rhombohedral MoAl5 in R-3c, Bi at the Mo position (BiMo), 1 in 8
functional: rev-vdW-DF2
density of states within about 0.4 eV of the Fermi level: 0.359 states/eV per atom

GaAlBP3 in P3m1, Zn incorporated on the B sublattice (site 1 of 2), 1 of 6 replaced
functional: DFT (r2SCAN)
lattice constant a: 3.664 Å
lattice constant c: 18.42 Å
mean distance from the doped site to its 4 nearest neighbours: 2.410 Å
change in volume per atom: 2.302 %

Zr3TaNb2N6 in P3m1
functional: DFT (r2SCAN)
density of states within about 0.4 eV of the Fermi level: 0.315 states/eV per atom

orthorhombic OsGa2 in Fddd, (0 0 1) facet, 4.3 Å film
functional: HISS
remark: doubtful: it includes the strain energy of another functional's geometry
surface energy: 2.2 J/m2